Simulation summary

Compound; Space group; System; Functional; Remark; Result
Si(110) surface with Cl termination; -; neutral N atom on Si's site, 1.25 nm² supercell; r2SCAN+rVV10; includes the strain of a crowded layer; "average N–host bond length for N in the sixth atomic layer 1.85 Å; average N bond length to host neighbours in the surface layer, that site's Cl removed 1.81 Å"
outward C diffusion at the Si-terminated (112) surface of tetragonal WSi2; -; 1.2 C atoms/nm², from the lowest-energy site at a depth of 2.15–4.3 Å to the lowest-energy site within 2.15 Å below the surface; BEEF-vdW on rescaled rev-vdW-DF2 geometries; "not checked against measurements; a host atom moved far off its site; the saddle leads to a state with a displaced host atom; not the effective barrier, as the route passes a lower minimum that would trap the atom"; energy of the saddle point relative to the starting site, without zero-point energy 0.35 eV
amorphous ternary oxide containing gallium and zinc in a mole ratio of 1 to 1; -; "O atom (neighbours Ga at 1.91 Å (which has 4 O), Zn at 1.92 Å (4 O), Zn at 1.98 Å (4 O), Zn at 2.17 Å (4 O); 3.84 Å from the defect) at an O vacancy (charge 0; the missing O was bonded to 2 Ga and 1 Zn; nearest metals Ga at 1.5 Å, Ga at 1.7 Å, Ga at 3.5 Å, Ga at 3.6 Å and Zn at 3.6 Å)"; r2SCAN with half a core hole; "such values missed their lab check; a learned potential made the glass; includes a lasting rearrangement of the glass"; "shift in the O K-edge absorption threshold with respect to the same atom without the defect 0.65 eV; ΔE_centroid (O K-edge XAS, relative to the same atom without the defect) 0.11 eV"
amorphous ternary oxide containing indium and gallium in a mole ratio of 1 to 5; -; O atom (bonded to 3 Ga at 1.82 to 2.05 Å), non-defective cell, melt-quench realization 3; HSE06 on r2SCAN geometries; "such values missed their lab check; a learned potential made the glass"; electric quadrupole coupling constant C_Q of the O-17 nucleus 5.20 MHz
alpha-Al2O3; R-3c; Zr on Al's site next to Zr on Al's site, in its lowest form at each charge; hybrid DFT (HSE06); not checked against measurements; "relaxation volume (charge state -1, electron reservoir at the VBM) 26.3 Å^3; defect relaxation volume in charge state -1 at E_F = E_CBM 18.1 Å^3"
amorphous In-Ga-Zn-O (In:Ga:Zn = 1:2:1); -; "O atom (of a hydroxyl; neighbours Ga at 1.88 Å (which has 4 O), In at 2.21 Å (6 O); H at 1.000 Å; 1.0 Å from the defect) at interstitial H (charge +1; as a hydroxyl; nearest metals Ga at 2.3 Å, In at 2.6 Å, Ga at 2.8 Å, Ga at 2.8 Å and Ga at 2.9 Å), convolved with a 1 eV broadening function, energies calibrated on the observed peak of ZnO"; LAK with a full core hole on r2SCAN geometries; "such values missed their lab check; a learned potential made the glass"; "oxygen K-edge XAS onset (0.25 Mb cross-section threshold) 533.81 eV; normalized first moment of the O K-edge XAS spectrum over 528–548 eV 539.37 eV; 1st peak energy in O K-XANES (of 3 peaks) 535.7 eV; O K-edge XAS peak position (peak 2 of 3) 537.7 eV; O K-edge photoabsorption peak location (no. 3 of 3) 539.9 eV"
amorphous ternary oxide containing gallium and zinc in a mole ratio of 1 to 5; -; "Zn atom (neighbours O at 1.90, 1.92 and 2.00 Å; H at 1.69 Å; nearest metal Zn at 2.77 Å; 1.69 Å from the defect) at interstitial H (charge -1; as H on metal; nearest metals Zn at 1.7 Å, Ga at 1.8 Å, Zn at 2.2 Å, Zn at 3.0 Å and Zn at 3.1 Å)"; HSE06 on r2SCAN geometries; "such values missed their lab check; a learned potential made the glass; usually not the lowest form at this charge"; "electric quadrupole interaction constant C_Q(⁶⁷Zn) 18.3 MHz; η_Q 0.63"
interstitial H near the HfSiO4/Si(001) interface; -; 0.2 Å into the amorphous HfSiO4 from interface 1, the upper (001) face of Si against HfSiO4, bonded to 1 Hf + 1 Si at charge +1, bonded to 1 Si at charge -1, Fermi level at the VBM of Si, against H2 molecules; hybrid DFT (HSE06); "one site in one model; includes a wider rearrangement of the stack; not converged with the cell's size; not checked against measurements"; formation energy, charge state +1 -0.91 eV
amorphous HfO2 on single-layer MoS2; -; "O atom (bonded to 1 H at 0.97 Å and 2 Hf at 2.10 to 2.17 Å; bonded to the added H; 1.1 Å into the amorphous HfO2 from the interface) at Cl on S's site with added H (charge +1; spin moment 1 μB; 0.6 Å into the monolayer MoS2 from the interface) in a stack"; PBEsol ΔSCF on HSE06+D3(BJ) geometries; "atoms' shifts narrowly missed their lab check; one small model of the interface; the mean of any spin-split line"; O 1s core-level shift (CLS) referenced to the same atom in the defect-free cell 2.41 eV
reaction of H3PO4 in water that cleaves the Ti–N bond of Ti(NH2)3–NHTi(NH2)3, a cluster model of N-rich Ti nitride; -; with 3 extra explicit water molecules and 1 M etchant, route where the new group first attaches to the metal; ωB97M-V/SMD//B3LYP-D4; "this method missed its lab check; includes the metal's uptake of water; the metal may hold too few waters; forms with a further bridge, which can be much lower, were left out"; "G(reactant complex) − G(separated reactants) at 25 °C -454.9 kJ mol⁻¹; first transition-state free energy referenced to the reactants at infinite separation (titanium–oxygen bond formation, 25 °C) -447.8 kJ mol⁻¹; intermediate free energy referenced to the free reactants (bond not yet broken, entering group other than water bonded to the metal, 25 °C) -516.8 kJ mol⁻¹; Gibbs energy of the second transition state relative to the separated reactants, Ti–O forms and Ti–N breaks, 25 °C -460.2 kJ mol⁻¹"
adsorbate-free hexagonal-phase La2O3(0001); -; ordered monolayer of the phosphonic acid C8H19O3P (R-PO(OH)2 → RPO3H* + H*, R = octyl, H* on a surface anion), areal density 3.74 nm⁻², 2-molecule supercell; rev-vdW-DF2; "protons moved, so the layer isn't quite the equation's product; includes a rearrangement of the surface"; "N_gauche in the tails 0 per cell; average number of bonds between adsorbate and surface, N_b 7 per molecule; average O(molecule)–La(surface) bond distance 2.73 Å"
gas-phase conversion of SiH2I2 to PH2SiH2I via protonolysis by PH3 with release of HI; -; -; PBE0-D3(BJ)//ωB97X-D3(BJ); -; Δ_rH(298 K) 50.2 kJ mol⁻¹
AlAs; F-43m, cubic; constant hydrostatic P = −2 GPa, (111)[11-2] shear, other σ_ij relaxed, stress and strain referenced to the state under P alone; DFT (r2SCAN); -; frequency of the softest non-translational phonon mode in a small supercell under 38.5% shear strain (negative values denote imaginary modes) 2.12 THz
H loss from SiH3CH3* to give SiH2CH3* and H* on the Si-terminated (112) facet of tetragonal-phase MoSi2 already carrying 12.1 O adatoms per nm²; -; supercell area of 1.24 nm²; harmonic transition-state theory on rev-vdW-DF2; "this method missed its lab check on clean surfaces' barriers; the surface itself rearranges; the layer has a lower arrangement that the search missed; may include a further rebuilding of the surface"; "log10 k_fwd (s⁻¹) at 200 °C -1.7; log10 k_fwd (s⁻¹) at 300 °C 0.8; log10 k_fwd (s⁻¹) at 400 °C 2.6; log10 k_b (s⁻¹ per site, unit coverages) at 300 °C 1.3"
heavily Mo-doped In2O3 (Ia-3) with 3.12% substitution on the In sublattice (9.5×10²⁰ cm⁻³); -; q = 0 dopants repeated periodically, site bonded to 6 O, r2SCAN lattice constants of the undoped host, site point group -3; DFT (r2SCAN); "not checked against measurements; another form is close in energy, and other methods may prefer it"; "mean Mo nearest-neighbour bond length 2.124 Å; off-site displacement of the molybdenum atom 0.00 Å; total spin moment per impurity 2.83 μB; average bond length of the replaced host atom before doping 2.183 Å; average relative lattice constant change expected on relaxing the supercell -0.045 %; dopant lattice expansion coefficient β = (Δa/a)/N -0.48 Å^3"
ordered Hf0.5Zr0.5O2; P-1, triclinic; As on the O site, ordered alloy, 2i site coordinated by 1 Hf, 2 Zr and 1 O (mean distance 2.20 Å), elemental reservoirs; hybrid DFT (HSE06); "an unsure finite-size correction; not checked against measurements"; ΔE_f(q = +7) with the Fermi energy at the VBM -6.76 eV